First-principles data

| crystal | space group | system | theory | remark | result |
|---|---|---|---|---|---|
| H-saturated Si(100)-2×1 (two H per dimer, one on each Si) | - | band of the C-H stretch of CH2 bonded to C and N (the 2nd highest in wavenumber of 4 such; 3 modes per cell) at the reacting site after the step Si-H* + Hf(NEt2)4 → Si-Hf(NEt2)3* + HNEt2, computational cell 1.2 nm² in area | DFT (PBEsol) | the product may have lower forms | avg. bond length (stretching bonds) 1.114 angstrom |
| low-density amorphous form of SiO2 | - | reaction Si-O + HCl → Si-Cl + H-O of one molecule with one Si-O bond, attack on Si bonded to 4 O, cleaving one 1.64 Å bond to O that bridges 2 Si at 134°, site chosen for low product energy | PBE0-D3(BJ) on r²SCAN+rVV10 geometries | not checked against measurements; the glass is a bond-switching model | relative energy ΔE of the reactant complex (free gas + empty glass = 0) -0.31 eV |
| aqueous oxidation of the Si-P bond of Si(OH)3-PH2 (a cluster model of phosphorus-doped silicon) by H2O2 | - | reactants plus 3 explicit H2O, etchant conc. 1 M, multistep oxidative route | PBE0-D3(BJ)/SMD//B3LYP-D4 | this method missed its lab check; a lower path may exist | Gibbs energy of activation at 25 °C taken as the largest increase from the reactants or any preceding minimum 94.5 kJ/mol; common logarithm of the transition-state theory (TST) rate per bond per second in 1 molar etchant at 25 °C -3.8 |
| tetragonal strontium titanate | I4/mcm | Mo_{Ti} defect, total spin moment of 0 μB in the +2 charge state and 1 μB in the +1 charge state | DD-r²SCAN | depends on the cell's size; may include a distortion of the host itself; such values missed their lab check | vertical transition energy for radiative electron capture, initial charge state +2 0.14 eV; vertical optical ionization energy, electron to the conduction band, initial charge state +1 2.07 eV; photon energy of vertical emission on hole capture at charge +1, if radiative 1.68 eV; vertical optical ionization energy, hole to the valence band, initial charge state +2 3.61 eV |
| pristine Mo(110) | - | band of the rock of CH3 bonded to C (the 2nd highest in wavenumber of 3 such; one mode per cell) at the reacting site after the step AlMe2(OiPr) → AlMe(OiPr)* + Me*, computational cell 1.1 nm² in area | rev-vdW-DF2 | such values missed their lab check in r2SCAN+rVV10; the product may have lower forms | harmonic vibrational wavenumber ν̃ 1075 1/cm |
| HfO2 | Pca21 | C on O's site, on the O site with 4 Hf neighbours at a mean 2.18 Å, net spin 1 μB at charge -1 and 0 μB at charge -2 | r2SCAN meta-GGA | from an extrapolated curve; such barriers missed their lab check, and real ones can be far lower | classical barrier for hole capture at charge state -2 (configuration-coordinate diagram) 0.56 eV |
| germanium (100) surface in the 2×1 reconstruction with one hydrogen atom at each end of every dimer | - | etch step (*Ge)GeI3 → *GeI + GeI2(g) (GeI2 leaving; once the site has reacted with 2 HI), simulation box with 1.28 nm² in-plane area | HSE06-D3(BJ)//r²SCAN+rVV10 with a ωB97M-V cluster correction | r2SCAN+rVV10 missed its lab check on barriers; may include the relief of strain in an etched pit | energy barrier for the back reaction from the adsorbed product complex 0.36 eV |
| zinc blende gallium arsenide | - | Na_{Ga} defect, global-minimum configuration found for each charge state | HSE06 hybrid DFT | - | ΔE^f (q = -1, EF = Ev, hydrostatic, ΔV/V0 = -1.5%) 88 meV; ΔE^f (q = -1, EF = Ev, hydrostatic, ΔV/V0 = +1.5%) -92 meV; change in defect formation energy at -2% biaxial strain in the (001) plane, most favorable orientation, charge state -1, Fermi level at the VBM 15 meV; change in defect formation energy at +2% biaxial strain in the (001) plane, most favorable orientation, charge state -1, Fermi level at the VBM -310 meV; change in defect formation energy at -1% strain under uniaxial stress along [110] for charge state -1, most favorable orientation, Fermi level at the VBM -42 meV; change in defect formation energy at +1% strain under uniaxial stress along [110] for charge state -1, most favorable orientation, Fermi level at the VBM -80 meV |
| In-Ga-O in the amorphous phase (In:Ga at. ratio 1:5) | - | O atom (bonded to 3 Ga; 2.65 Å from the defect) at an O vacancy (charge 0; the missing O was bonded to 1 In and 2 Ga; nearest metals Ga at 1.6 Å, Ga at 2.1 Å, In at 2.2 Å, Ga at 3.0 Å and Ga at 3.3 Å) | HSE06 on r²SCAN geometries | such values missed their lab check; a learned potential made the glass | ¹⁷O C_Q 6.03 MHz |
| Ga2O3 (amorphous) | - | O atom (bonded to 4 Ga; 3.99 Å from the defect) at interstitial H (charge +1; as a hydroxyl; nearest metals Ga at 2.3 Å, Ga at 2.4 Å, Ga at 2.7 Å, Ga at 2.7 Å and Ga at 3.0 Å) | r2SCAN meta-GGA | such values missed their lab check; a learned potential made the glass | ¹⁷O C_Q 3.80 MHz; asymmetry ηQ of the quadrupole coupling tensor 0.22 |
| CH3O adsorbed on the Ir(211) surface with 1.6 preadsorbed acetylacetonate ligands per nm² | - | 1.82 nm² cell, acac: acetylacetonate | rev-vdW-DF2 | the layer has a lower arrangement that the search missed; the search may have missed a lower arrangement of the layer | d(O_ads–Ir_surf), shortest 2.09 angstrom; d_C–H of the adsorbed species 1.10 angstrom; d_C–O of the adsorbed species 1.44 angstrom |
| clean rutile SnO2(110) | - | ordered monolayer of the alcohol C4H10O (R-OH → RO* + H*, R = butyl, H* on a surface anion), grafting density 2.33 molecules/nm², 1 per simulation cell | optB88-vdW on rev-vdW-DF2 geometries | this kind of calculation missed its lab check; sensitive to the slab's thickness; such changes were mostly too negative | work function shift relative to the uncoated surface, from the vacuum potential step in the absence of band bending -1.25 eV |
| hydroxylated α-Al2O3(0001) surface with 15.3 bridging OH groups per nm² | - | band of the O-H stretch of hydrogen-bonded OH bonded to two Al (the higher in wavenumber of 2 such; one mode per cell) at the reacting site before the step O-SiMe3* + Al2Me6 → O-Al2Me5* + SiMe4 (earlier: SiMe3(NMe2) binds at O-H and loses NMe2 as HNMe2), computational cell 1.4 nm² in area | rev-vdW-DF2 | - | avg. bond length (stretching bonds) 0.967 angstrom |
| HF/H3O⁺ etching of the Si-H bond of the SiH2(GeH3)-H cluster (model for SiGe) in water | - | extra explicit H2O: 3, etchant: 1 mol/L, preassociated, pathway: direct, no adduct | PBE0-D3(BJ)/SMD//B3LYP-D4 | this method missed its lab check; the change with temperature is unreliable | common logarithm of the transition-state theory (TST) rate per bond per second with 1 molar pre-associated etchant at 80 °C -2.5 |
| α-gallium nitride | - | Fe_{Ga}–Si_{Ga} center, charge +1, spin 5/2, about C1 symmetry, nucleus: Ga with 4 N at 1.94 to 1.96 Å, 3.19 Å from the atom with the most spin | DD-PBE0 on HSE06 geometries | the isotropic part lacks core polarization | gallium-69 contact hyperfine constant 7.13 MHz; anisotropic part (A∥ − a_iso)/2 of the ⁶⁹Ga hyperfine interaction 1.13 MHz |
| isolated (0001)-oriented La2O3 film with 4 cation layers, taken from the hexagonal P-3m1 structure | - | indices based on a 3.9 × 3.9 × 6.1 Å unit cell, 2×2 supercell, coverage of 5 HF per 53 Å² on each side | LDA on r²SCAN+rVV10 geometries | not checked against measurements; the film left that phase as it relaxed, and what it became depends on the search; the phase may yet survive in DFT | surface excess energy per unit area relative to the parent crystal and gaseous HF at 0 K, averaged over both sides -2.276 J/m2; energy with respect to hexagonal bulk (P-3m1) and isolated HF molecules at 0 K -948.8 meV per cation; ΔE_ads per HF vs. the bare slab (exothermic if negative) -2.163 eV |